| Formula | Symmetry | Case | Method | Remark | top zone-centre optical mode [cm⁻¹] |
|---|---|---|---|---|---|
| CaZrHf$_{2}$O$_{7}$ | C2 | (001) in-plane biaxial strain of -1% | PET-MAD-S 1.6 (machine-learned potential) | without LO-TO splitting | 856 |